Calculated properties

Compound & Space group & Functional & Highest mode slope [cm-1/GPa] & Highest mode Gruneisen parameter & Least Gruneisen parameter of modes from 50 cm-1 & Bulk modulus [GPa] & experimental value \\
\hline
Ga3Ti5 & P6_3/mcm & DFT-r2SCAN & 4.2 & 1.63 & -0.4 & 125 & - \\
MAX-phase GaTi2C & - & DFT-r2SCAN & 4.2 & 0.99 & 0.94 & 150 & - \\
beta-Al2Ca3N4 & - & DFT-r2SCAN & 7.0 & 1.11 & 0.57 & 120 & - \\
hexagonal cadmium telluride & - & r2SCAN+rVV10 & 6.3 & 1.80 & 0.7 & 42 & CdTe (cubic ZnS type, F-43m): bulk modulus = 42 GPa (mean cation polyhedral modulus, equals crystal's by symmetry) \\
alpha-quartz germanium dioxide & - & DFT-r2SCAN & -1.8 & -0.08 & -0.23 & 40 & bulk modulus = 30.5 GPa (quartz) \\
Ba2YC2O6F3 & Pbcn & DFT-r2SCAN & 6.4 & 0.30 & -0.7 & 74 & - \\
Sc2O2S & P63/mmc & DFT-r2SCAN & 2.7 & 0.66 & 0.66 & 151 & - \\
Ti7AlN8 & Fm-3m & DFT-r2SCAN & 2.8 & 1.27 & 1.1 & 292 & - \\
Al3Hf5N & P6_3/mcm & DFT-r2SCAN & 5.8 & 1.38 & 0.36 & 136 & - \\
half-Heusler BiPdGd & - & r2SCAN+rVV10 & 3.6 & 2.30 & 1.9 & 88 & - \\
AlY2Si2 & Immm & DFT-r2SCAN & 6.8 & 1.69 & 0.99 & 91 & - \\
VBO4 & I-4 & DFT-r2SCAN & -15.5 & -0.25 & -0.25 & 17 & - \\
Ca5Ge3 & I4/mcm & DFT-r2SCAN & 6.5 & 1.12 & 0.0 & 41 & - \\
Ti6Ga2C & P4/mmm & DFT-r2SCAN & 7.1 & 1.38 & 0.9 & 136 & - \\
cubic scandium dodecaboride & - & DFT-r2SCAN & 5.9 & 1.19 & -0.27 & 224 & - \\
Sr6YGaB6O18 & R-3 & DFT-r2SCAN & 6.7 & 0.46 & -0.08 & 89 & - \\